Computed values

compound & symmetry & system & experiment & theory & remark & result \\
\hline
TiGe & F-43m & - & - & r2SCAN & - & atomic volume 24.7 Å^3/atom \\
BaLu$_{2}$Zr & P$\bar{6}$m2, No. 187 & - & - & PBEsol & - & a-axis length 3.463 Å; unit-cell parameter c 11.64 Å; mass density 7.950 g/cc; mean nearest-neighbour (NN) spacing 3.266 Å \\
rock-salt ScSb & Fm$\bar{3}$m, No. 225 & - & - & PET-OMat-S (machine-learned potential) & - & polycrystalline shear modulus in the Voigt-Reuss-Hill approximation 31.73 GPa; Young's modulus E in the Hill approximation 81.67 GPa; elastic stiffness c11 144.8 GPa; elastic stiffness c12 23.36 GPa; elastic stiffness c44 19.91 GPa \\
Zr5Al2C3 & R-3m & - & - & PET-OMAD-S (machine-learned potential) & - & elastic stiffness c44 83.53 GPa; Poisson's ratio (Voigt–Reuss–Hill average) 0.225; aggregate compressional wave velocity V$_{P}$ 6.465 km/s; aggregate shear-wave velocity V$_{S}$ 3.851 km/s; θ$_{D}$ from the mean sound velocity 502.3 K \\
NaBiO$_{2}$ & R$\bar{3}$m, No. 166 & - & - & PBE & - & mass density 7.030 g/cc; mean nearest-neighbour (NN) spacing 2.469 Å; a-axis length 3.543 Å; unit-cell parameter c 17.20 Å; ⟨d$_{NN}$⟩ (Na site, 6-fold coordination) 2.560 Å \\
Cr2Fe2Zr2Si5 & Ibam & - & - & PBE & - & enthalpy of formation -0.55 eV/atom \\
In$_{2}$AlAs$_{3}$ & P3m1, No. 156 & - & - & HSE03 & - & theoretical bandgap 0.87 eV \\
Au$_{3}$Ag$_{2}$Cu$_{2}$Sn$_{2}$ & P3m1, No. 156 & - & - & PBEsol & - & atomic volume 17.0 Å^3/atom \\
HgSiNP & P3m1, No. 156 & under uniaxial strain of -0.75% in the [11$\bar{2}$0] direction & - & HSE06+D3(BJ) & - & theoretical direct band gap 0.865 eV \\
PbTiO3 & Amm2 & - & - & AM05 & - & theoretical bandgap 1.88 eV \\
Ba3SnTa2O9 & P-3m1 & - & - & PBEsol & - & mass density 7.490 g/cc; mean nearest-neighbour (NN) spacing 2.183 Å; a-axis length 5.899 Å; unit-cell parameter c 7.625 Å; ⟨d$_{NN}$⟩ (Sn site, 6-fold coordination) 2.368 Å \\
ordered In$_{0.75}$Al$_{0.25}$Sb & Pm, No. 6 & under uniaxial strain of -2% in the [100] direction & - & SevenNet-l3i5 (machine-learned potential) & - & strain energy per atom 1.626 meV/atom; uniaxial stress σ (positive in tension) -0.737 GPa \\
AlPO$_{4}$ & I$\bar{4}$, No. 82 & - & - & r2SCAN & without LO-TO splitting & highest optical phonon frequency at Γ 1117 cm-1 \\
HfVTi$_{2}$O$_{8}$ & Cmm2, No. 35 & +1% isotropic strain within the (100) plane & - & PBE & - & maximum atom-resolved spin moment 0.825 μ_B \\
layered lithium cobaltate & - & at 10 GPa & LiCoO2 (layered rhombohedral, R-3m) at ambient pressure: density = 5.05 g/cm³ & PBEsol & - & mass density 5.450 g/cc; mean nearest-neighbour (NN) spacing 1.923 Å; ⟨d$_{NN}$⟩ (Co site, 4-fold coordination) 1.889 Å \\
ordered Mg$_{0.25}$Zn$_{0.75}$Se & P3m1, No. 156 & +4.5% isotropic strain within the (0001) plane & - & HSE06 & - & theoretical bandgap 2.03 eV \\
PbGe$_{3}$ & P$\bar{4}$m2, No. 115 & - & - & SevenNet-l3i5 (machine-learned potential) & without LO-TO splitting & highest optical phonon frequency at Γ 214 cm-1 \\
B32 LiAl & - & at 2.5 gigapascals & LiAl (NaTl type, Fd-3m) at ambient pressure: band gap = 0 eV (metallic, no gap) & r2SCAN & - & theoretical bandgap 0.00 eV \\
SbTaBi$_{2}$I$_{2}$ & P$\bar{6}$m2, No. 187 & - & - & optB88-vdW & - & density of states within about 0.2 eV of the Fermi energy 0.747 states/eV per atom \\
Cd5S2SeTe2 & R3m & -0.75% uniaxial strain along [0001] & - & r2SCAN & - & a-axis length 4.391 Å; unit-cell parameter c 53.43 Å; mass density 5.362 g/cc; mean nearest-neighbour (NN) spacing 2.623 Å; shortest Cd–neighbor distance in the first coordination shell 2.533 Å; longest Cd–X distance (X = first-shell neighbor) 2.827 Å \\
SnTe & P6$_{3}$/mmc, No. 194 & - & SnTe (phase not stated): band gap = 0.3 eV (8e+20 carriers per cm³, 4.2 K, p-type, tunnelling) & GLLB-SC & - & theoretical bandgap 0.88 eV \\
NbSe$_{2}$Br$_{2}$ & C2/m, No. 12 & +3.6% isotropic strain within the (001) plane & - & PBE+D3(BJ) & doubtful & static dielectric constant κ 8.7 \\
In$_{6}$SbAs$_{2}$P$_{3}$ & P31m, No. 157 & -1% isotropic strain within the (0001) plane & - & GFN1-xTB (tight binding) & - & atomic volume 27.8 Å^3/atom \\
LiCu$_{3}$Al$_{4}$O$_{8}$ & C2, No. 5 & - & - & SevenNet-l3i5 (machine-learned potential) & without LO-TO splitting & highest optical phonon frequency at Γ 781 cm-1 \\